Calculated properties

According to r²SCAN, Bi2MoZr6 (P-62m, hexagonal) has a modulus of the bismuth nuclear quadrupole coupling e²Qq/h of 24.0 MHz and a maximum bismuth nuclear quadrupole resonance (NQR) frequency of 4.00 MHz.

At the r²SCAN level, AuPdTiZr (P4mm, tetragonal) shows a modulus of the titanium nuclear quadrupole coupling e²Qq/h of 9.07 MHz, a maximum titanium nuclear quadrupole resonance (NQR) frequency of 1.94 MHz, an EFG tensor eigenvalue V_zz for Pd of -8.37 ×10²¹ V/m², an EFG asymmetry (Pd) of 0.00, a modulus of the palladium nuclear quadrupole coupling e²Qq/h of 134 MHz and a maximum palladium nuclear quadrupole resonance (NQR) frequency of 40.1 MHz.

At the r²SCAN+rVV10 level, NbNiS2 (P21/c, monoclinic) shows a modulus of the niobium nuclear quadrupole coupling e²Qq/h of 66.3 MHz and a maximum niobium nuclear quadrupole resonance (NQR) frequency of 10.6 MHz.

At the r²SCAN level, B4CoNb (P6/mmm, hexagonal) shows a modulus of the cobalt nuclear quadrupole coupling e²Qq/h of 43.8 MHz, a maximum cobalt nuclear quadrupole resonance (NQR) frequency of 9.39 MHz, an EFG tensor eigenvalue V_zz for B of 0.64 ×10²¹ V/m², an EFG asymmetry (B) of 0.00, a modulus of the boron nuclear quadrupole coupling e²Qq/h of 0.628 MHz and a maximum boron nuclear quadrupole resonance (NQR) frequency of 0.314 MHz.